Calculated properties

1. monoclinic HfO2, silicon incorporated on the hafnium sublattice complexed with carbon incorporated on the oxygen sublattice (Si_Hf–C_O), charge -1, spin 1/2, on the O site with 4 Hf at a mean 2.20 Å, about C1 symmetry, nucleus: Hf with 6 O at 2.05 to 2.30 Å and 1 C at 2.51 Å, 2.51 Å from the atom with the most spin: HSE06 (remark: this charge is never the stable one; the isotropic part lacks core polarization) principal ¹⁷⁷Hf hyperfine value (smallest in size) 18.9 MHz, principal ¹⁷⁷Hf hyperfine value (middle in size) 19.1 MHz, principal ¹⁷⁷Hf hyperfine value (largest in size) 27.3 MHz